With DFT-r2SCAN, we obtain for hexagonal Cu1 Sn1 Y1 [P63mc] a calculated band gap of 0.00 eV.
In experiments on Pb1 S2 Sn1 (teallite, Pnma), the density is 6.501 g/cm³. Calculations on orthorhombic Pb1 S2 Sn1 [Pmc21] with optB86b-vdW yield a density of 6.42 g/cm³ and an energy above competing phases of 9 meV/atom.
Calculations on the (001) face of orthorhombic C2 Ca1 O6 Sr1 [Pmc21] with DFT-r2SCAN (remark: may be polar) yield a surface energy of 0.90 J/m2.
Calculations on monoclinic As3 In5 Se3 [Cm] with r²SCAN+rVV10 yield a net magnetic moment of 0.00 μB/atom.
Calculations on the nitrogen interstitial (N_i) in scheelite-type scandium vanadate with the study of a defect in HSE06 (with r²SCAN's lattice and size correction) yield a defect's donor level by HSE06, below the conduction-band bottom of 1.65 eV and a defect's acceptor level by HSE06, above the valence-band top of 2.45 eV.
With DFT-r2SCAN, we obtain for CaNi [R-3m] a bulk modulus of 34 GPa.
With DFT-r2SCAN, we obtain for the (11-3) face of monoclinic Nb1 O6 Sc1 Sr2 [P21/c] a surface energy of 1.35 J/m2.
With DFT-r2SCAN, we obtain for La3AlC3 [P21/c] (no spin) a formation energy of -0.19 eV/atom.
Calculations on rhombohedral Al2 B2 Ca1 O7 [R-3c] with DFT-r2SCAN yield a depth of the self-trapped electron's level of 2.95 eV and an electron self-trapping energy of 0.39 eV.
Calculations on rhombohedral Cd4 Se5 Zn1 [R3m] with the study of doping limits (r²SCAN+rVV10, against HSE06's band edges) yield a n-type doping limit below the conduction-band bottom of -0.62 eV, a p-type doping limit above the valence-band top of -0.25 eV and a higher doping limit of -0.25 eV.
With r²SCAN+rVV10, we obtain for W5N6 [P63/mcm] a density of 14.50 g/cm³, an energy above competing phases of -3 meV/atom, a cohesive energy of 7.01 eV/atom and a states at Fermi level of 0.07 per eV per atom.
Calculations on FeNi8 [C2/m] with DFT-r2SCAN yield a bulk modulus of 216 GPa.